{"formula": "ZrSSe (Se-Zr-S from the bottom) on ZrS2 bilayer in AbC AbC stacking", "case": "anion positions in capital letters, lowest plane first, strained to remove the lattice mismatch", "xc": "HSE06 on r2SCAN+rVV10 geometries", "remark": "not checked against measurements", "theoretical band gap [eV]": 1.33}